{"formula": "Li₂MgZnN₂", "sg": "R3m", "xc": "rev-vdW-DF2", "hole effective mass (harmonic mean over directions) [m_e]": 0.451}
{"formula": "Y₆MoO₁₂", "sg": "R-3", "xc": "PBEsol", "remark": "doubtful", "hole effective mass (harmonic mean over directions) [m_e]": 2.098}
{"formula": "Zn2HgSe2Te", "sg": "Cm", "xc": "PBEsol", "remark": "doubtful: the gap is so narrow that the bands may be inverted", "hole effective mass (harmonic mean over directions) [m_e]": 0.073}
{"formula": "Zr₂SOH₂Br₂", "sg": "Pm", "xc": "rev-vdW-DF2", "hole effective mass (harmonic mean over directions) [m_e]": 0.996, "GH [GPa]": 25.22, "modulus of elasticity (Hill average) [GPa]": 63.43, "median photon energy hν for optical transitions [eV]": 5.379, "Poisson's ratio (Voigt–Reuss–Hill average)": 0.258}
{"formula": "Na₂LiWO₃Br₃", "sg": "R3", "xc": "PBEsol", "remark": "doubtful", "hole effective mass (harmonic mean over directions) [m_e]": 0.894}
{"formula": "HfSn₂SSe₅", "sg": "P3m1", "case": "[1-100] axis strained uniaxially by +1.5%", "xc": "HSE06+D3", "remark": "doubtful: two programs disagree under rev-vdW-DF2", "hole effective mass (harmonic mean over directions) [m_e]": 0.512}
{"formula": "La2ScAlO6", "sg": "C2/m", "xc": "PBEsol", "hole effective mass (harmonic mean over directions) [m_e]": 1.453}
{"formula": "CdCN₂", "sg": "P6₃/mmc", "xc": "r²SCAN", "remark": "doubtful", "hole effective mass (harmonic mean over directions) [m_e]": 0.745}
{"formula": "hafnon (HfSiO₄)", "case": "[001] axis strained uniaxially by +0.5%", "xc": "PBEsol", "remark": "doubtful: two programs disagree under PBEsol", "hole effective mass (harmonic mean over directions) [m_e]": 2.344}
{"formula": "CS₁₄", "sg": "R-3m", "case": "ε_biax = +1.5% in the (0001) plane", "xc": "rVV10", "hole effective mass (harmonic mean over directions) [m_e]": 2.733, "strain energy Es [meV atom⁻¹]": 0.815, "average in-plane stress (tensile positive) [GPa]": 0.331}
{"formula": "RbTlLi₂Cd₂Te₄", "sg": "C222", "xc": "r²SCAN", "remark": "doubtful", "hole effective mass (harmonic mean over directions) [m_e]": 0.579}
{"formula": "Cs3K2AgSb2", "sg": "R-3m", "xc": "MVS", "remark": "doubtful", "hole effective mass (harmonic mean over directions) [m_e]": 1.372}